Computed values

ZrCoIn (space group P-62m) by r2SCAN+rVV10 -> mean surface energy of the equilibrium shape 1.89 J/m², share of the equilibrium shape on its main form of face 37 %, flatness of the equilibrium shape 1.03, elongation of the equilibrium shape 1, sphericity of the equilibrium shape 0.97, formation energy of a 5 nm particle -0.062 eV per atom
monoclinic Ba12V4O19 (space group C2) by r2SCAN meta-GGA -> mean surface energy of the equilibrium shape 0.60 J/m², share of the equilibrium shape on its main form of face 30 %, flatness of the equilibrium shape 1.025, elongation of the equilibrium shape 1.14, sphericity of the equilibrium shape 0.94, formation energy of a 5 nm particle -2.788 eV per atom
wurtzite-stannite Cu2CdSiS4 by r2SCAN+rVV10 -> mean surface energy of the equilibrium shape 0.55 J/m², formation energy of a 5 nm particle -0.549 eV per atom
orthorhombic ScTi2Sn (space group Cmcm) by r2SCAN+rVV10 -> mean surface energy of the equilibrium shape 1.60 J/m², share of the equilibrium shape on its main form of face 34 %, flatness of the equilibrium shape 1.1, elongation of the equilibrium shape 1.01, sphericity of the equilibrium shape 0.94, formation energy of a 5 nm particle -0.135 eV per atom
FePd7 (space group Fm-3m) by r2SCAN meta-GGA -> mean surface energy of the equilibrium shape 1.652 J/m², share of the equilibrium shape on its main form of face 50 %, flatness of the equilibrium shape 1, elongation of the equilibrium shape 1, sphericity of the equilibrium shape 0.95, formation energy of a 5 nm particle 0.118 eV per atom
orthorhombic Gd2Hg (space group Pnma) by r2SCAN+rVV10 -> mean surface energy of the equilibrium shape 1.18 J/m², share of the equilibrium shape on its main form of face 18 %, flatness of the equilibrium shape 1.004, elongation of the equilibrium shape 1.02, sphericity of the equilibrium shape 0.96, formation energy of a 5 nm particle -0.156 eV per atom
tetragonal Fe4Al3Si (space group I4/mmm) by r2SCAN meta-GGA -> mean surface energy of the equilibrium shape 1.71 J/m², share of the equilibrium shape on its main form of face 69 %, flatness of the equilibrium shape 1.19, elongation of the equilibrium shape 1, sphericity of the equilibrium shape 0.92, formation energy of a 5 nm particle -0.025 eV per atom
tetragonal Ta4BeAl (space group I422) by r2SCAN+rVV10 -> mean surface energy of the equilibrium shape 3.04 J/m², share of the equilibrium shape on its main form of face 39 %, flatness of the equilibrium shape 1, elongation of the equilibrium shape 1, sphericity of the equilibrium shape 0.97, formation energy of a 5 nm particle 0.189 eV per atom
α-Fe2O3 (space group R-3c) by r2SCAN meta-GGA -> mean surface energy of the equilibrium shape 1.302 J/m², share of the equilibrium shape on its main form of face 39 %, flatness of the equilibrium shape 1, elongation of the equilibrium shape 1.01, sphericity of the equilibrium shape 0.96, formation energy of a 5 nm particle -1.586 eV per atom; vs lab value: mean surface energy = 1.357 J/m² (haematite, surface free energy in vacuo)
Sc2NpO6 (space group P321) by r2SCAN meta-GGA -> mean surface energy of the equilibrium shape 1.051 J/m², elongation of the equilibrium shape 1, sphericity of the equilibrium shape 0.93, formation energy of a 5 nm particle -3.357 eV per atom
orthorhombic strontium cerium oxide (SrCeO3) (space group Pnma) by r2SCAN meta-GGA -> mean surface energy of the equilibrium shape 0.94 J/m², share of the equilibrium shape on its main form of face 51 %, flatness of the equilibrium shape 1.04, elongation of the equilibrium shape 1.003, sphericity of the equilibrium shape 0.94, formation energy of a 5 nm particle -3.309 eV per atom
Sc5Zr5Ga6 (space group Amm2) by r2SCAN meta-GGA -> mean surface energy of the equilibrium shape 1.56 J/m², flatness of the equilibrium shape 1.051, elongation of the equilibrium shape 1.03, sphericity of the equilibrium shape 0.96, formation energy of a 5 nm particle -0.310 eV per atom
cubic MgZr3Zn4 (space group Im-3m) by r2SCAN meta-GGA -> mean surface energy of the equilibrium shape 1.60 J/m², share of the equilibrium shape on its main form of face 46 %, flatness of the equilibrium shape 1, elongation of the equilibrium shape 1, sphericity of the equilibrium shape 0.97, formation energy of a 5 nm particle -0.014 eV per atom
Sc3Co7B2 (space group P63/mmc) by r2SCAN meta-GGA -> mean surface energy of the equilibrium shape 2.29 J/m², share of the equilibrium shape on its main form of face 24 %, flatness of the equilibrium shape 1, elongation of the equilibrium shape 1.02, sphericity of the equilibrium shape 0.97, formation energy of a 5 nm particle -0.124 eV per atom
Sc5O2 (space group C2/m) by r2SCAN+rVV10 -> mean surface energy of the equilibrium shape 1.43 J/m², share of the equilibrium shape on its main form of face 32 %, flatness of the equilibrium shape 1.053, elongation of the equilibrium shape 1, sphericity of the equilibrium shape 0.93, formation energy of a 5 nm particle -1.622 eV per atom
tetragonal Ti3Ru4Si (space group P4/mmm) by r2SCAN meta-GGA -> mean surface energy of the equilibrium shape 2.84 J/m², flatness of the equilibrium shape 1, elongation of the equilibrium shape 1.01, sphericity of the equilibrium shape 0.97, formation energy of a 5 nm particle -0.575 eV per atom
tetragonal Ti2Zn2In (space group P4/m) by r2SCAN+rVV10 -> mean surface energy of the equilibrium shape 1.69 J/m², flatness of the equilibrium shape 1, elongation of the equilibrium shape 1.06, sphericity of the equilibrium shape 0.94, formation energy of a 5 nm particle 0.017 eV per atom
Sr2Zn3Ge (space group Fmmm) by r2SCAN+rVV10 -> mean surface energy of the equilibrium shape 0.887 J/m², flatness of the equilibrium shape 1.13, elongation of the equilibrium shape 1.03, sphericity of the equilibrium shape 0.94, formation energy of a 5 nm particle -0.230 eV per atom
Sc2Mg4C (space group R-3m) by r2SCAN meta-GGA -> mean surface energy of the equilibrium shape 0.83 J/m², flatness of the equilibrium shape 1.24, elongation of the equilibrium shape 1, formation energy of a 5 nm particle -0.098 eV per atom
trigonal AgAsTeO6 (space group P312) by r2SCAN meta-GGA -> mean surface energy of the equilibrium shape 0.66 J/m², share of the equilibrium shape on its main form of face 29 %, flatness of the equilibrium shape 2.056, elongation of the equilibrium shape 1, sphericity of the equilibrium shape 0.87, formation energy of a 5 nm particle -0.916 eV per atom
orthorhombic Ta4GaB (space group Cmcm) by r2SCAN meta-GGA -> mean surface energy of the equilibrium shape 2.40 J/m², share of the equilibrium shape on its main form of face 33 %, flatness of the equilibrium shape 1.159, elongation of the equilibrium shape 1.08, sphericity of the equilibrium shape 0.93, formation energy of a 5 nm particle -0.047 eV per atom
hexagonal Sc4AsTe3 (space group P63/mmc) by r2SCAN+rVV10 -> mean surface energy of the equilibrium shape 0.963 J/m², share of the equilibrium shape on its main form of face 46 %, flatness of the equilibrium shape 1, elongation of the equilibrium shape 1.21, sphericity of the equilibrium shape 0.93, formation energy of a 5 nm particle -1.278 eV per atom
tetragonal Y4Ga2N (space group I4/mmm) by DFT (PBEsol) (remark: with most of the surface rearranged) -> mean surface energy of the equilibrium shape 1.08 J/m², share of the equilibrium shape on its main form of face 39 %, flatness of the equilibrium shape 1.425, elongation of the equilibrium shape 1, sphericity of the equilibrium shape 0.92, formation energy of a 5 nm particle -0.680 eV per atom
tsumoite (bismuth monotelluride) by r2SCAN+rVV10 -> mean surface energy of the equilibrium shape 0.30 J/m², share of the equilibrium shape on its main form of face 57 %, flatness of the equilibrium shape 2.88, elongation of the equilibrium shape 1, sphericity of the equilibrium shape 0.76, formation energy of a 5 nm particle -0.123 eV per atom
tetragonal ZrGe2O6 (space group P42/mnm) by r2SCAN+rVV10 -> mean surface energy of the equilibrium shape 0.87 J/m², share of the equilibrium shape on its main form of face 91 %, flatness of the equilibrium shape 1, elongation of the equilibrium shape 1.22, sphericity of the equilibrium shape 0.87, formation energy of a 5 nm particle -2.344 eV per atom
hexagonal Hf3AlB8 (space group P6/mmm) by r2SCAN meta-GGA -> mean surface energy of the equilibrium shape 2.68 J/m², share of the equilibrium shape on its main form of face 58 %, flatness of the equilibrium shape 1.089, sphericity of the equilibrium shape 0.94, formation energy of a 5 nm particle -0.555 eV per atom
hexagonal YV6Ge6 (space group P6/mmm) by r2SCAN meta-GGA -> mean surface energy of the equilibrium shape 1.96 J/m², flatness of the equilibrium shape 1, elongation of the equilibrium shape 1.02, sphericity of the equilibrium shape 0.95, formation energy of a 5 nm particle -0.235 eV per atom
Sc4AsS2 (space group Pnma) by r2SCAN meta-GGA -> mean surface energy of the equilibrium shape 1.106 J/m², flatness of the equilibrium shape 1.04, elongation of the equilibrium shape 1.1, sphericity of the equilibrium shape 0.96, formation energy of a 5 nm particle -1.510 eV per atom
AuInTe2 (space group I-42d) by r2SCAN+rVV10 -> mean surface energy of the equilibrium shape 0.33 J/m², flatness of the equilibrium shape 1, elongation of the equilibrium shape 1.29, sphericity of the equilibrium shape 0.91, formation energy of a 5 nm particle -0.154 eV per atom
Hf3C2 (space group C2/m) by r2SCAN+rVV10 -> mean surface energy of the equilibrium shape 2.45 J/m², share of the equilibrium shape on its main form of face 56 %, flatness of the equilibrium shape 1.05, elongation of the equilibrium shape 1.02, sphericity of the equilibrium shape 0.86, formation energy of a 5 nm particle -0.638 eV per atom
orthorhombic Gd2AgSi3 (space group Fddd) by r2SCAN+rVV10 -> mean surface energy of the equilibrium shape 1.41 J/m², flatness of the equilibrium shape 1.06, elongation of the equilibrium shape 1.06, sphericity of the equilibrium shape 0.95, formation energy of a 5 nm particle -0.453 eV per atom
HfCuGe (space group Pnma) by r2SCAN meta-GGA -> mean surface energy of the equilibrium shape 1.70 J/m², share of the equilibrium shape on its main form of face 30 %, flatness of the equilibrium shape 1.03, elongation of the equilibrium shape 1.02, sphericity of the equilibrium shape 0.95, formation energy of a 5 nm particle -0.323 eV per atom